Calculated properties

compound  symmetry  functional  result
ZnPd₂SiO₅  I4̄2d  DFT-r2SCAN  calculated density 5.84 g/cm^3; decomposition energy ΔEd (compound minus competing phases) 92 meV per atom; cohesive energy 4.72 eV per atom
Co-Al compound CoAl₂  Fddd  DFT-r2SCAN  incompressibility 133 GPa
Sr2YMnO5  P4/nmm  r2SCAN+U  highest magnetic moment on any atom 3.13 μB; magnetisation μ0M 0.00 T; energy gain of the FM state over the most stable alternative spin configuration -18 meV per magnetic atom
VPdCuP2  P-4m2  r2SCAN+rVV10  calculated density 5.83 g/cm^3; decomposition energy ΔEd (compound minus competing phases) 195 meV per atom; cohesive energy 4.50 eV per atom; density of states at the Fermi level 0.30 per eV per atom